Simulation summary

- Sr5Ge2 (space group C2/c), (100) surface plane: r2SCAN meta-GGA (remark: on (100), next to Sr) dissociative adsorption barrier of gas-phase CH4 (r2SCAN) 0.91 eV, r2SCAN CH4* dissociation barrier 1.01 eV, CH4 dissociation TS energy (r2SCAN) 0.91 eV, r2SCAN dissociative adsorption energy of CH4 (adjacent fragments) -0.92 eV
- SrCaBe3O5 (space group P3): r2SCAN+rVV10 net spin moment 0.0 μ_B/atom
- Ta4Ga2C3 (space group P63/mmc): r2SCAN meta-GGA enthalpy of formation -0.6 eV/atom
- YScS3 (space group Fddd): r2SCAN meta-GGA enthalpy of formation -2.3 eV/atom